First-principles data

a-InGaZnO4 (cooling rate 270 K/ps), O atom (bonded to 1 In and 2 Ga; 2.66 Å from the defect) at interstitial H (charge -1; as H on metal; nearest metals Zn at 1.6 Å, Zn at 2.0 Å, In at 2.7 Å, Ga at 2.8 Å and Zn at 3.1 Å) / LAK on r2SCAN geometries (remark: such values missed their lab check; a learned potential made the glass; usually not the lowest form at this charge; includes a lasting rearrangement of the glass) / ¹⁷O C_Q 5.19 MHz